Computed values

With r2SCAN+rVV10, we obtain for CeYO2I2 [P4mm] a cerium 5d occupation number per atom of 1.3, a normalized first moment of the occupied Ce 5d projected density of states about the VBM of -5.14 eV, a cerium 4f occupation number per atom of 1.2, a normalized first moment of the occupied Ce 4f projected density of states about the VBM of -0.51 eV, an yttrium 4d occupation number per atom of 1.2 and a normalized first moment of the occupied Y 4d projected density of states about the VBM of -5.11 eV.
With r2SCAN+U, we obtain for NpO₅S [C2/c] an oxygen 2p occupation number per atom of 4.7 and a normalized first moment of the occupied O 2p projected density of states about the VBM of -4.00 eV.
With r2SCAN+rVV10, we obtain for CdNa₆I₈ [Fm-3m] a cadmium 4d occupation number per atom of 10, a normalized first moment of the occupied Cd 4d projected density of states about the VBM of -7.38 eV, an iodine 5p occupation number per atom of 5.7 and a normalized first moment of the occupied I 5p projected density of states about the VBM of -1.03 eV.
Calculations on MgLa₁₄Sr [P4/mmm] with DFT-r2SCAN yield a lanthanum 5d occupation number per atom of 2.4, a DOS-weighted average of E − EF over occupied La 5d states of -0.85 eV, a lanthanum 4f occupation number per atom of 0.1 and a DOS-weighted average of E − EF over occupied La 4f states of -0.55 eV.
With r2SCAN+U, we obtain for VNb₂O₆ [P4₂/mnm] a niobium 4d occupation number per atom of 2.5, a normalized first moment of the occupied Nb 4d projected density of states about the VBM of -6.31 eV, a vanadium 3d occupation number per atom of 3.3, a normalized first moment of the occupied V 3d projected density of states about the VBM of -1.42 eV, an oxygen 2p occupation number per atom of 4.9 and a normalized first moment of the occupied O 2p projected density of states about the VBM of -5.09 eV.
Calculations on Mo₃V₂Nb₃ [Immm] with DFT-r2SCAN yield a niobium 4d occupation number per atom of 4.2, a DOS-weighted average of E − EF over occupied Nb 4d states of -2.12 eV, a vanadium 3d occupation number per atom of 3.9, a DOS-weighted average of E − EF over occupied V 3d states of -1.38 eV, a molybdenum 4d occupation number per atom of 5.3 and a DOS-weighted average of E − EF over occupied Mo 4d states of -2.07 eV.
With DFT-r2SCAN, we obtain for BaSrCN₂Br₂ [Cm] a bromine 4p occupation number per atom of 5.8 and a normalized first moment of the occupied Br 4p projected density of states about the VBM of -1.86 eV.
With r2SCAN+rVV10, we obtain for Na3CePu2Se6 [C2/m] a selenium 4p occupation number per atom of 4.7 and a normalized first moment of the occupied Se 4p projected density of states about the VBM of -2.87 eV.
With DFT-r2SCAN, we obtain for Mn₅NbTi₄ [P4/mmm] a titanium 3d occupation number per atom of 3.0, a DOS-weighted average of E − EF over occupied Ti 3d states of -1.75 eV, a niobium 4d occupation number per atom of 4.3, a DOS-weighted average of E − EF over occupied Nb 4d states of -2.59 eV, a manganese 3d occupation number per atom of 5.9 and a DOS-weighted average of E − EF over occupied Mn 3d states of -1.86 eV.
With DFT-r2SCAN, we obtain for SrCu4P2 [R-3m] a copper 3d occupation number per atom of 9.8, a DOS-weighted average of E − EF over occupied Cu 3d states of -3.39 eV, a phosphorus 3p occupation number per atom of 4.5 and a DOS-weighted average of E − EF over occupied P 3p states of -4.02 eV.
Calculations on Ga₂Pd₃Sr₃ [Pnma] with DFT-r2SCAN yield a palladium 4d occupation number per atom of 9.5, a DOS-weighted average of E − EF over occupied Pd 4d states of -3.01 eV, a gallium 4s occupation number per atom of 1.5, a DOS-weighted average of E − EF over occupied Ga 4s states of -6.28 eV, a gallium 4p occupation number per atom of 2.6 and a DOS-weighted average of E − EF over occupied Ga 4p states of -2.20 eV.
With DFT-r2SCAN, we obtain for PuTh₃Ba₄N₈ [R-3m] a barium 5p occupation number per atom of 5.9, a DOS-weighted average of E − EF over occupied Ba 5p states of -13.11 eV, a thorium 6d occupation number per atom of 1.8, a DOS-weighted average of E − EF over occupied Th 6d states of -2.25 eV, a thorium 5f occupation number per atom of 0.6 and a DOS-weighted average of E − EF over occupied Th 5f states of -1.51 eV.
With DFT-r2SCAN, we obtain for In₂Pt₉Ta [P4/mmm] an indium 5p occupation number per atom of 2.1 and a DOS-weighted average of E − EF over occupied In 5p states of -4.77 eV.
Calculations on SnIrNiZr [F-43m] with DFT-r2SCAN yield a tin 5s occupation number per atom of 1.3, a DOS-weighted average of E − EF over occupied Sn 5s states of -8.99 eV, a tin 5p occupation number per atom of 3.0 and a DOS-weighted average of E − EF over occupied Sn 5p states of -4.33 eV.
With r2SCAN+rVV10, we obtain for Sc₂I₂Cl [C2/m] a scandium 3d occupation number per atom of 1.8, a normalized first moment of the occupied Sc 3d projected density of states about the VBM of -1.89 eV, an iodine 5p occupation number per atom of 5.3, a normalized first moment of the occupied I 5p projected density of states about the VBM of -3.70 eV, a chlorine 3p occupation number per atom of 5.4 and a normalized first moment of the occupied Cl 3p projected density of states about the VBM of -5.88 eV.
With DFT-r2SCAN, we obtain for Al₅TlAc₅ [P-6m2] an actinium 6d occupation number per atom of 2.3, a DOS-weighted average of E − EF over occupied Ac 6d states of -1.97 eV, an actinium 5f occupation number per atom of 0.3, a DOS-weighted average of E − EF over occupied Ac 5f states of -2.00 eV, a thallium 6s occupation number per atom of 1.3 and a DOS-weighted average of E − EF over occupied Tl 6s states of -6.44 eV.
Calculations on Zr₂HfMg₂ [I4/mmm] with DFT-r2SCAN yield a hafnium 5d occupation number per atom of 3.0, a DOS-weighted average of E − EF over occupied Hf 5d states of -1.56 eV, a zirconium 4d occupation number per atom of 3.3 and a DOS-weighted average of E − EF over occupied Zr 4d states of -1.39 eV.
With DFT-r2SCAN, we obtain for YPt3P [P4mm] an yttrium 4d occupation number per atom of 2.0, a DOS-weighted average of E − EF over occupied Y 4d states of -3.42 eV, a platinum 5d occupation number per atom of 8.9, a DOS-weighted average of E − EF over occupied Pt 5d states of -3.98 eV, a phosphorus 3p occupation number per atom of 3.5 and a DOS-weighted average of E − EF over occupied P 3p states of -5.91 eV.
With DFT-r2SCAN, we obtain for Ga₂Pt₂ZrSr [P-3m1] a zirconium 4d occupation number per atom of 2.9, a DOS-weighted average of E − EF over occupied Zr 4d states of -2.80 eV, a platinum 5d occupation number per atom of 9.0, a DOS-weighted average of E − EF over occupied Pt 5d states of -3.48 eV, a gallium 4s occupation number per atom of 1.3 and a DOS-weighted average of E − EF over occupied Ga 4s states of -6.55 eV.
Calculations on C₂H₈N₄O₃ [P2₁/c] with r2SCAN+rVV10 yield a carbon 2p occupation number per atom of 1.7, a normalized first moment of the occupied C 2p projected density of states about the VBM of -5.90 eV, a hydrogen 1s occupation number per atom of 0.5, a normalized first moment of the occupied H 1s projected density of states about the VBM of -7.35 eV, an oxygen 2p occupation number per atom of 4.9 and a normalized first moment of the occupied O 2p projected density of states about the VBM of -2.93 eV.
Calculations on Tutton salt (NH₄)₂Be₂NiF₈·6H₂O with r2SCAN+U+rVV10 yield a nitrogen 2p occupation number per atom of 4.2, a normalized first moment of the occupied N 2p projected density of states about the VBM of -6.98 eV, a hydrogen 1s occupation number per atom of 0.4, a normalized first moment of the occupied H 1s projected density of states about the VBM of -7.16 eV, a nickel 3d occupation number per atom of 8.2 and a normalized first moment of the occupied Ni 3d projected density of states about the VBM of -1.63 eV.
Calculations on CuMnMg₁₄ [P-6m2] with DFT-r2SCAN yield a manganese 3d occupation number per atom of 5.6, a DOS-weighted average of E − EF over occupied Mn 3d states of -3.53 eV, a copper 3d occupation number per atom of 9.9 and a DOS-weighted average of E − EF over occupied Cu 3d states of -2.81 eV.
Calculations on Hg₃AgSbO₆ [R-3c] with DFT-r2SCAN yield an antimony 5p occupation number per atom of 1.1, a normalized first moment of the occupied Sb 5p projected density of states about the VBM of -5.05 eV, an oxygen 2p occupation number per atom of 5.1 and a normalized first moment of the occupied O 2p projected density of states about the VBM of -3.00 eV.
Calculations on AgMnSe₂O₈ [P-1] with DFT-r2SCAN yield a silver 4d occupation number per atom of 10, a normalized first moment of the occupied Ag 4d projected density of states about the VBM of -1.56 eV, a manganese 3d occupation number per atom of 4.9, a normalized first moment of the occupied Mn 3d projected density of states about the VBM of -3.11 eV, a selenium 4p occupation number per atom of 1.4 and a normalized first moment of the occupied Se 4p projected density of states about the VBM of -6.69 eV.